C interstitial defect in the vicinity of the nitrided SiO2/4H-SiC{0001} polar-face interface, 0.6 Å into the amorphous SiO2 from interface 2, the C face, (000-1), of 4H-SiC against nitrided SiO2, bonded to 2 C at charge +2, bonded to 1 C + 3 Si at charge -2, Fermi level at the VBM of 4H-SiC, against graphite by HSE06 (remark: one site in one model; includes a wider rearrangement of the stack; the defect moves or rebonds away from this site; not converged with the cell's size; not checked against measurements) -> defect formation energy in charge state +1 -0.37 eV
interstitial H near the interface of amorphous Al2O3 on ZnO(11-20), 0.8 Å into the ZnO from interface 1, bonded to 1 O at charge +1, bonded to 2 Zn at charge -1, Fermi level at the VBM of ZnO, against H2 molecules by r2SCAN (remark: one site in one model; not checked against measurements) -> defect formation energy in charge state 0 2.62 eV, defect formation energy in charge state -1 3.09 eV